Simulation summary

We ran MGGAC on a slab model of the (11-20) surface of yttrium hypocarbide (thickness t ≈ 7 Å) and found that its work function Φ is 2.85 eV.
When a (001) slab of VPtB [Cmcm, no. 63] (slab thickness = 10.2 Å) is calculated with HSE06 hybrid DFT, the work function Φ is 4.56 eV.